Simulation summary

Crystal, Case, Functional, Remark, Result
nickel monoaluminide on an InGaAs2 (110) substrate, -, DFT (r2SCAN), -, interface energy 1.33 J/m²
tungsten disulfide (0001) on a KDyS2 (0001) substrate, -, r2SCAN+rVV10, -, work of separation 0.27 J/m²; shortest distance across 3.14 Å; interface dipole 2.24 eV
"F-43m InAs(100) on F-43m ZnTe(100), fit 2", -, r2SCAN+rVV10, -, valence offset (film less substrate) -0.25 eV
barium stannate (100) with a bismuth selenide (0001) overlayer, -, r2SCAN+rVV10 with HSE06 band edges, -, valence offset (film less substrate) 0.78 eV
"P42/mnm TiO2(101) on Fm-3m Pt(111), which rearranged", -, r2SCAN+rVV10, an idealized interface; this method failed its lab check, inverse interface capacitance with frozen ions -0.9 m²/F; added equivalent oxide thickness with frozen ions -0.3 Å
silver gallium sulfide (101) with a copper indium sulfide (101) overlayer, -, r2SCAN+rVV10 with dielectric-dependent hybrid r2SCAN band edges, not checked against measurements, valence offset (film less substrate) 0.84 eV; conduction offset (film less substrate) -0.65 eV
"crystalline tantalum carbide/a-ZrO2 gate stack, with 7 O/nm² at the interface", -, r2SCAN with HSE06 band edges, a learned potential made the glass; doubtful, hole barrier 4.127 eV
VNi3 (101) on a Cu2HgSiSe4 (110) substrate, -, r2SCAN+rVV10, this method failed a lab check: work of separation, work of separation 2.65 J/m²
SrZr0.75Ti0.25O3/Ba0.5Pb0.5HfO3 heterojunction (substrate: SrZr0.75Ti0.25O3(001)), -, a dielectric-dependent hybrid with spin–orbit coupling, this method failed a lab check: barrier for electrons, electron barrier from the first layer into the second 0.018 eV
gallium phosphide (110) on a rubidium sulfide (110) substrate, -, r2SCAN+rVV10, -, work of separation 0.73 J/m²; shortest distance across 2.31 Å; interface dipole 3.08 eV
monolayer WS2 on TaC(100), -, r2SCAN+rVV10 with HSE06 band edges, "this method failed a lab check: a barrier's change between two contacts, against spectra", electron barrier 0.218 eV; hole barrier 1.849 eV
Ca3PN (110) on a barium orthovanadate (01-12) substrate, -, r2SCAN+rVV10, -, work of separation 1.14 J/m²; shortest distance across 2.28 Å; interface dipole -0.21 eV
Si0.5Ge0.5/Si(111) heterostructure with an interfacial Ge or Si atom replaced by B, areal density 1.95 × 10¹⁴ cm⁻², DFT (r2SCAN), the alloy is an ordered stand-in, "energy relative to the main interface site (in place of Ge, in the interior of Si0.5Ge0.5) -0.02 eV; energy relative to the main interface site (in place of Si, in the interior of Si0.5Ge0.5) -0.05 eV"
NbPtSi on GaN(000-1), -, r2SCAN with HSE06 band edges, this method failed its lab check, electron barrier 0.57 eV; hole barrier 2.58 eV
titanium digermanide (001) contact on Zr2N2S (0001), -, r2SCAN+rVV10 with HSE06 band edges, this method failed a lab check: a barrier's change between two metals on one substrate, electron barrier -0.05 eV; hole barrier 1.48 eV
rhombohedral barium titanate (11-20) with an indium phosphide (110) overlayer, -, r2SCAN+rVV10 with HSE06 band edges, -, valence offset (film less substrate) 3.14 eV; conduction offset (film less substrate) 0.86 eV
P-4m2 CdZnTe2(100) [zincblende (110)] on P63/mmc InGaO3(10-12), -, r2SCAN+rVV10 with HSE06 band edges, -, valence offset (film less substrate) 3.02 eV; conduction offset (film less substrate) 1.25 eV
LaAl0.25Y0.75O3/barium zirconate heterojunction (substrate: BaZrO3(001)), -, a dielectric-dependent hybrid with spin–orbit coupling, -, hole barrier from the first layer into the second 0.238 eV; computed first layer's gap 6.436 eV; computed second layer's gap 5.163 eV
cadmium (10-10) contact on dysprosium chloride (001), -, r2SCAN+rVV10 with HSE06 band edges, this method failed a lab check: a barrier's change between two metals on one substrate; 4f levels left out, electron barrier 0.28 eV; hole barrier 4.50 eV
In0.8125Al0.1875As0.4375Sb0.5625/In0.4375Al0.375Ga0.1875Sb heterojunction (substrate: In0.625Al0.375Sb(001)), -, HSE06 with spin–orbit coupling, -, electron barrier from the first layer into the second 0.547 eV; hole barrier from the first layer into the second -0.088 eV; computed first layer's gap 0.188 eV; computed second layer's gap 0.648 eV
a-Ti0.7Hf0.3O2/InGaAs2, -, dielectric-dependent PBE0, a learned potential made the glass; this method failed its lab check, computed insulator gap 4.917 eV
monolayer PtTe2 on TiTe2, -, r2SCAN+rVV10 with HSE06 band edges, "this method failed a lab check: a barrier's change between two contacts, against spectra", electron barrier 0.829 eV; hole barrier -0.178 eV
gold (001) coating on lead fluoride (111), -, r2SCAN+rVV10 with HSE06 band edges, -, electron barrier 2.84 eV
Ba2ZnO3 (001) on a hexagonal copper aluminum oxide (10-10) substrate, -, r2SCAN+rVV10, -, work of separation 1.01 J/m²; shortest distance across 1.82 Å; interface dipole -1.68 eV
WRh3 on a gallium nitride (0001) substrate, -, DFT (r2SCAN), -, interface energy 1.46 J/m²
In0.1875Al0.5Ga0.3125N/gallium nitride heterojunction (substrate: GaN(0001)), -, HSE06 with spin–orbit coupling, -, electron barrier from the first layer into the second -0.015 eV; computed first layer's gap 3.369 eV; computed second layer's gap 3.223 eV
WIr3 on AlGaN2(000-1), -, DFT (r2SCAN), -, interface energy 2.62 J/m²
NiZn on a boron arsenide (001) substrate, -, DFT (r2SCAN), -, interface energy 1.00 J/m²
Fe3Si on 3C-SiC(001), -, r2SCAN with HSE06 band edges, this method failed its lab check, electron barrier 0.43 eV; hole barrier 1.79 eV
IrSn2 on a 4H-SiC (0001) substrate, -, DFT (r2SCAN), -, interface energy 1.61 J/m²
thulium (0001) on an AuZn (110) substrate, -, r2SCAN+rVV10, -, work of separation 3.24 J/m²; shortest distance across 2.82 Å; contact potential -1.58 eV
Cu3AsS4 (110) on a scandium nitride (100) substrate, -, r2SCAN+rVV10, -, work of separation 0.58 J/m²; shortest distance across 1.93 Å; interface dipole 0.84 eV